Compound  Symmetry  Case  Theory  Result  measured
SrMg$_2$Ga$_2$N$_4$  Cm  -  r2SCAN meta-GGA  Sr RMS displacement per axis at 298 K 0.086 Å; Mg RMS displacement per axis at 298 K 0.072 Å; Ga RMS displacement per axis at 298 K 0.063 Å; N RMS displacement per axis at 298 K 0.072 Å  -
EuCdB$_5$O$_{10}$  P2$_1$/c  -  r2SCAN meta-GGA  average on-site force constant of Eu 182 N/m; average on-site force constant of Cd 167 N/m; average on-site force constant of B 554 N/m; average on-site force constant of O 391 N/m  -
Zr$_2$Co  I4/mcm  -  r2SCAN meta-GGA  percent change in lattice parameter a per 1% change in volume 0.28; Δc/c (%) per 1% ΔV/V 0.44  -
K$_2$LiAlP$_2$  Ibam  conduction-band electrons  r²SCAN + SOC  thermopower S with 1e+18 carriers/cm³ at 300 K -482 uV/K; thermopower S with 1e+19 carriers/cm³ at 300 K -287 uV/K; thermopower S with 1e+20 carriers/cm³ at 300 K -117 uV/K; thermopower S with 1e+21 carriers/cm³ at 300 K -61 uV/K  -
Rh$_2$Ge  Pnma  -  r2SCAN meta-GGA  Δ$_{SC}$ 0.15 meV; spread in the pairing gap Δ 33 %; London penetration length 80 nm; coherence length 240 nm; γ (with electron-phonon mass enhancement) 8.5 mJ/(K² mol of formula units); D(E$_F$) including both spins 0.81 per eV per atom  -
β-SnS  Cmcm  -  r²SCAN+rVV10  bulk modulus B 36 GPa  SnS (alpha): bulk modulus = 36.6 GPa
CH5ClNO3PZn  P21/c  -  r²SCAN+rVV10  Cl RMS displacement per axis at 0 K 0.066 Å  -
Ca2Ru7O18  P-1  -  r2SCAN meta-GGA  ΔE$_{hull}$ 48 meV per atom; energy of cohesion 5.13 eV atom⁻¹; calculated density 5.75 g/cm^3  -